First-principles data

When TaNb2Au [P42/mmc] is calculated with r2SCAN, for the best-conducting or the mean polarisation (remark: above a zero of ε1 at 5.31 eV that is too damped to count), the energy of the lowest plasmon for the best-conducting or the mean polarisation is 17.33 eV.